Simulation summary

Within r2SCAN, GaRh6Mg5 (#71) is found to have an imaginary dielectric function ε_2 (interband only) at 0.5 eV of 54, an imaginary dielectric function ε_2 (interband only) at 0.75 eV of 23, an imaginary dielectric function ε_2 (interband only) at 1 eV of 14, an imaginary dielectric function ε_2 (interband only) at 1.25 eV of 9.1, an imaginary dielectric function ε_2 (interband only) at 1.5 eV of 10 and an imaginary dielectric function ε_2 (interband only) at 2 eV of 13.

Zn8PdY3 (#160) was studied in r2SCAN, where its imaginary dielectric function ε_2 (interband only) at 3 eV equals 13 and its imaginary dielectric function ε_2 (interband only) at 5 eV equals 7.3.

IrBiBa2O6 (#225) was studied in r2SCAN, where its imaginary dielectric function ε_2 (interband only) at 3 eV equals 6.6 and its imaginary dielectric function ε_2 (interband only) at 5 eV equals 4.0.

Zn8Sc3Y (#156) was studied in r2SCAN, where its imaginary dielectric function ε_2 (interband only) at 3 eV equals 8.8 and its imaginary dielectric function ε_2 (interband only) at 5 eV equals 12.

Within r2SCAN, Ir3NiHf4 (#139) is found to have an imaginary dielectric function ε_2 (interband only) at 3 eV of 10 and an imaginary dielectric function ε_2 (interband only) at 5 eV of 13.

Cu4NiHf (#216) was studied in r2SCAN, where its imaginary dielectric function ε_2 (interband only) at 3 eV equals 18 and its imaginary dielectric function ε_2 (interband only) at 5 eV equals 7.0.

BiInCu (#216) was studied in r2SCAN, where its imaginary dielectric function ε_2 (interband only) at 3 eV equals 7.4 and its imaginary dielectric function ε_2 (interband only) at 5 eV equals 5.4.

Within r2SCAN, Sc4NBrCl4 (#12) is found to have an imaginary dielectric function ε_2 (interband only) at 3 eV of 3.3 and an imaginary dielectric function ε_2 (interband only) at 5 eV of 1.2.

Au6ZrHf2 (#12) was studied in r2SCAN, where its imaginary dielectric function ε_2 (interband only) at 3 eV equals 14 and its imaginary dielectric function ε_2 (interband only) at 5 eV equals 13.

In2Au5Pd5 (#12) was studied in r2SCAN, where its imaginary dielectric function ε_2 (interband only) at 3 eV equals 9.2 and its imaginary dielectric function ε_2 (interband only) at 5 eV equals 5.6.

Ru2IrGa4 (I4/mmm) was studied in r2SCAN, where its imaginary dielectric function ε_2 (interband only) at 0.5 eV equals 21, its imaginary dielectric function ε_2 (interband only) at 0.75 eV equals 17, its imaginary dielectric function ε_2 (interband only) at 1 eV equals 21, its imaginary dielectric function ε_2 (interband only) at 1.25 eV equals 23, its imaginary dielectric function ε_2 (interband only) at 1.5 eV equals 26 and its imaginary dielectric function ε_2 (interband only) at 2 eV equals 30.

Within r2SCAN, luberoite (Pt5Se4) is found to have an imaginary dielectric function ε_2 (interband only) at 3 eV of 11 and an imaginary dielectric function ε_2 (interband only) at 5 eV of 9.1.

ScTi2Ir3 (P4/mmm) was studied in r2SCAN, where its imaginary dielectric function ε_2 (interband only) at 3 eV equals 22 and its imaginary dielectric function ε_2 (interband only) at 5 eV equals 13.

BiLaS (#129) was studied in r2SCAN+rVV10, where its imaginary dielectric function ε_2 (interband only) at 3 eV equals 9.5 and its imaginary dielectric function ε_2 (interband only) at 5 eV equals 8.9.

Within r2SCAN, Pd12GeBi3 (#123) is found to have an imaginary dielectric function ε_2 (interband only) at 0.5 eV of 44, an imaginary dielectric function ε_2 (interband only) at 0.75 eV of 24, an imaginary dielectric function ε_2 (interband only) at 1 eV of 24, an imaginary dielectric function ε_2 (interband only) at 1.25 eV of 27, an imaginary dielectric function ε_2 (interband only) at 1.5 eV of 37 and an imaginary dielectric function ε_2 (interband only) at 2 eV of 37.

Hg2K6O (#225) was studied in r2SCAN, where its imaginary dielectric function ε_2 (interband only) at 3 eV equals 1.3 and its imaginary dielectric function ε_2 (interband only) at 5 eV equals 2.9.

Within r2SCAN, ZnAg11Ca (#12) is found to have an imaginary dielectric function ε_2 (interband only) at 0.5 eV of 95, an imaginary dielectric function ε_2 (interband only) at 0.75 eV of 56, an imaginary dielectric function ε_2 (interband only) at 1 eV of 35, an imaginary dielectric function ε_2 (interband only) at 1.25 eV of 19, an imaginary dielectric function ε_2 (interband only) at 1.5 eV of 11 and an imaginary dielectric function ε_2 (interband only) at 2 eV of 5.0.

Within r2SCAN, Sn6RhBa2 (#164) is found to have an imaginary dielectric function ε_2 (interband only) at 3 eV of 15 and an imaginary dielectric function ε_2 (interband only) at 5 eV of 7.1.

Within r2SCAN, Cu6Sc2La (#191) is found to have an imaginary dielectric function ε_2 (interband only) at 3 eV of 11 and an imaginary dielectric function ε_2 (interband only) at 5 eV of 7.1.

Within r2SCAN, Cu2CaGe2 (#129) is found to have an imaginary dielectric function ε_2 (interband only) at 0.5 eV of 52, an imaginary dielectric function ε_2 (interband only) at 0.75 eV of 33, an imaginary dielectric function ε_2 (interband only) at 1 eV of 19, an imaginary dielectric function ε_2 (interband only) at 1.25 eV of 26, an imaginary dielectric function ε_2 (interband only) at 1.5 eV of 17 and an imaginary dielectric function ε_2 (interband only) at 2 eV of 7.0.

Within r2SCAN+rVV10, Sc2Ba2Ge2O (#139) is found to have an imaginary dielectric function ε_2 (interband only) at 3 eV of 9.9 and an imaginary dielectric function ε_2 (interband only) at 5 eV of 6.7.

Sn4Se3S2 (#12) was studied in r2SCAN+rVV10, where its imaginary dielectric function ε_2 (interband only) at 0.5 eV equals 49, its imaginary dielectric function ε_2 (interband only) at 0.75 eV equals 22, its imaginary dielectric function ε_2 (interband only) at 1 eV equals 11, its imaginary dielectric function ε_2 (interband only) at 1.25 eV equals 6.5, its imaginary dielectric function ε_2 (interband only) at 1.5 eV equals 4.4 and its imaginary dielectric function ε_2 (interband only) at 2 eV equals 9.4.

Within r2SCAN, Ba2CaAg3Sn4 (P-4m2) is found to have an imaginary dielectric function ε_2 (interband only) at 0.5 eV of 59, an imaginary dielectric function ε_2 (interband only) at 0.75 eV of 26, an imaginary dielectric function ε_2 (interband only) at 1 eV of 23, an imaginary dielectric function ε_2 (interband only) at 1.25 eV of 16, an imaginary dielectric function ε_2 (interband only) at 1.5 eV of 11 and an imaginary dielectric function ε_2 (interband only) at 2 eV of 13.

TaHf3C4 (#166) was studied in r2SCAN, where its imaginary dielectric function ε_2 (interband only) at 3 eV equals 11 and its imaginary dielectric function ε_2 (interband only) at 5 eV equals 11.

Within r2SCAN+rVV10, Bi2Y4TeSe (#10) is found to have an imaginary dielectric function ε_2 (interband only) at 0.5 eV of 15, an imaginary dielectric function ε_2 (interband only) at 0.75 eV of 6.2, an imaginary dielectric function ε_2 (interband only) at 1 eV of 3.6, an imaginary dielectric function ε_2 (interband only) at 1.25 eV of 4.3, an imaginary dielectric function ε_2 (interband only) at 1.5 eV of 4.5 and an imaginary dielectric function ε_2 (interband only) at 2 eV of 6.6.

Within r2SCAN, Sn2Ag2Ca (#12) is found to have an imaginary dielectric function ε_2 (interband only) at 3 eV of 10 and an imaginary dielectric function ε_2 (interband only) at 5 eV of 5.7.

SnCdLu (#139) was studied in r2SCAN, where its imaginary dielectric function ε_2 (interband only) at 3 eV equals 18 and its imaginary dielectric function ε_2 (interband only) at 5 eV equals 7.2.

SnCaLi (#187) was studied in r2SCAN, where its imaginary dielectric function ε_2 (interband only) at 0.5 eV equals 15, its imaginary dielectric function ε_2 (interband only) at 0.75 eV equals 6.0, its imaginary dielectric function ε_2 (interband only) at 1 eV equals 3.6, its imaginary dielectric function ε_2 (interband only) at 1.25 eV equals 4.7, its imaginary dielectric function ε_2 (interband only) at 1.5 eV equals 16 and its imaginary dielectric function ε_2 (interband only) at 2 eV equals 14.

Ni4CaBaSi2 (#187) was studied in r2SCAN, where its imaginary dielectric function ε_2 (interband only) at 0.5 eV equals 13, its imaginary dielectric function ε_2 (interband only) at 0.75 eV equals 13, its imaginary dielectric function ε_2 (interband only) at 1 eV equals 10, its imaginary dielectric function ε_2 (interband only) at 1.25 eV equals 14, its imaginary dielectric function ε_2 (interband only) at 1.5 eV equals 13 and its imaginary dielectric function ε_2 (interband only) at 2 eV equals 9.9.

Within r2SCAN, Al3Ag2 (#1) is found to have an imaginary dielectric function ε_2 (interband only) at 3 eV of 11 and an imaginary dielectric function ε_2 (interband only) at 5 eV of 3.0.

Rh2TiSb (I4/mmm) was studied in r2SCAN, where its imaginary dielectric function ε_2 (interband only) at 0.5 eV equals 33, its imaginary dielectric function ε_2 (interband only) at 0.75 eV equals 31, its imaginary dielectric function ε_2 (interband only) at 1 eV equals 27, its imaginary dielectric function ε_2 (interband only) at 1.25 eV equals 21, its imaginary dielectric function ε_2 (interband only) at 1.5 eV equals 24 and its imaginary dielectric function ε_2 (interband only) at 2 eV equals 23.

Ag3ZnGa2 (Pmmn) was studied in r2SCAN, where its imaginary dielectric function ε_2 (interband only) at 3 eV equals 10 and its imaginary dielectric function ε_2 (interband only) at 5 eV equals 3.5.